Simulation summary

harmonic transition-state theory on rev-vdW-DF2 predicts that the reaction IrF6* → IrF5* + F* on Ir(211) precovered with 7.3 NH per nm² (1.09 nm² cell) (remark: this method missed its lab check on clean surfaces' barriers; includes a transfer of charge that depends on the cell, and is probably overstated; the layer rearranges into a higher form than its reference, and a lower one may exist; may be too fast, as any rise to the separated fragments isn't counted) has a log10 of the forward rate constant in s⁻¹ (200 °C) of 3.7, a log10 of the forward rate constant in s⁻¹ (300 °C) of 5.1 and a log10 of the forward rate constant in s⁻¹ (400 °C) of 6.1.
harmonic transition-state theory on rev-vdW-DF2 predicts that Rh(100): C2H2* → 2 CH* (remark: this method missed its lab check on barriers) has a log10 of the forward rate constant in s⁻¹ (200 °C) of 0.7, a log10 of the forward rate constant in s⁻¹ (300 °C) of 2.9, a log10 of the forward rate constant in s⁻¹ (400 °C) of 4.4, a log10 of the backward rate constant in s⁻¹ (300 °C, per site at unit coverages) of -2.8 and a log10 of the reaction probability per collision from the gas (300 °C) of 0.0.
harmonic transition-state theory on RPBE//rev-vdW-DF2 predicts that the reaction Mo(N(CH3)2)4* → Mo(N(CH3)2)3* + N(CH3)2* on Mo(110) precovered with 14.3 Zn per nm² (1.75 nm² surface supercell) (remark: DFT didn't follow the whole path; may be too fast, as any rise to the separated fragments isn't counted) has a log10 of the forward rate constant in s⁻¹ (200 °C) of -19.5, a log10 of the forward rate constant in s⁻¹ (300 °C) of -14.5, a log10 of the forward rate constant in s⁻¹ (400 °C) of -11.1 and a log10 of the reaction probability per collision from the gas (300 °C) of -31.7.
harmonic transition-state theory on r2SCAN+rVV10//rev-vdW-DF2 gives the reaction Ru(dmpd)2* → Ru(CH3C(CH)CHC(CH2)CH3)(dmpd)* + H* on Ru(10-15) precovered with 5.9 CO per nm² (1.69 nm² cell, dmpd: 2,4-dimethylpentadienyl) (remark: the same calculation in rev-vdW-DF2 missed its lab check on clean surfaces' barriers; may be too fast, as any rise to the separated fragments isn't counted) a log10 of the forward rate constant in s⁻¹ (200 °C) of 13.0, a log10 of the forward rate constant in s⁻¹ (300 °C) of 13.1 and a log10 of the forward rate constant in s⁻¹ (400 °C) of 13.1.